Computed values

Q: What does rev-vdW-DF2 give for the (11-20) surface plane of Ti3MoC4 in R-3m, no. 166 (7.6 Å film) (remark: doubtful: it includes the strain energy of another functional's geometry)?
A: The surface energy γ is 3.68 J/m2.

Task: estimate the hybrid DFT (HSE06) result for the (11-20) surface plane of Ag5Al3 in R3m, no. 160 (4.4 Å film) (remark: doubtful: it includes the strain energy of another functional's geometry).
Answer: surface energy γ 0.98 J/m2

Q: What does DFT-LDA give for the (11-20) surface of SrHfB2C2 in P-3m1 (8.9 Å film) (remark: doubtful: it includes the strain energy of another functional's geometry)?
A: The surface energy γ is 1.77 J/m2.

Q: What does DFT (r2SCAN) give for the (100) surface of Co2NiAl5 in I4mm (4.0 Å film)?
A: The surface energy γ is 1.62 J/m2.

Task: estimate the r2SCAN+rVV10 result for the (110) surface of CsIO3 in Pmn21 (15.0 Å film) (remark: doubtful: it includes the strain energy of another functional's geometry).
Answer: surface energy γ 0.36 J/m2

Task: estimate the DFT (r2SCAN) result for the (111) surface plane of La2NiGa6 in Fm-3m, no. 225 (10.2 Å film).
Answer: surface energy γ 1.19 J/m2

Q: What does DFT (PBEsol) give for the (010) surface of CuSbTe in Pnma (8.6 Å film)?
A: The surface energy γ is 0.43 J/m2.

Q: What does PET-OMAD-S (machine-learned potential) give for the (10-10) surface of LaAg3Zn2 in P63/mmc (11.8 Å film)?
A: The surface energy γ is 0.94 J/m2.

Task: estimate the DFT-LDA result for the (010) surface plane of Sc2Se3 in P21/m, no. 11 (7.6 Å film) (remark: doubtful: it includes the strain energy of another functional's geometry).
Answer: surface energy γ 0.76 J/m2

Task: estimate the hybrid DFT (HSE06) result for the (110) surface plane of Zr5Ru in P4/mmm, no. 123 (9.2 Å film) (remark: doubtful: it includes the strain energy of another functional's geometry).
Answer: surface energy γ 1.62 J/m2

Q: What does DFT (r2SCAN) give for the (10-10) surface of RbTlI2 in R-3m (4.3 Å film)?
A: The surface energy γ is 0.19 J/m2.

Task: estimate the hybrid DFT (HSE06) result for the (100) surface plane of BaCo2Ge2 in I4/mmm, no. 139 (9.9 Å film) (remark: doubtful: it includes the strain energy of another functional's geometry).
Answer: surface energy γ 1.45 J/m2